Formula, Space group, Functional, Elastic constant C44 [GPa], Poisson's ratio (Hill average), Longitudinal speed of sound in a polycrystal [km/s], Transverse speed of sound in a polycrystal [km/s], Elastic Debye temperature [K]
Ni2CoIn2, P3m1, PET-OMat-S (machine-learned potential), 27.64, 0.389, 4.101, 1.745, 232.9
PtHfSi, #189, SevenNet-l3i5 (machine-learned potential), 65.18, 0.359, 4.437, 2.082, 275.1